Simulation summary

hybrid DFT (HSE06) predicts that an N dangling bond plus added F (two Si back-bonds) near the Si3N4/GaN polar-face interfaces (2.7 Å inside the a-Si3N4 layer, measured from interface 1 with the Ga-face (0001) of GaN) (remark: one site in one model; the site was built around H, so may be tight; a lower structure may be missing; not checked against measurements) has a binding energy (positive if bound) relative to interstitial F 4.7 Å into the amorphous Si3N4 (Fermi level at the VBM of GaN) of 0.32 eV.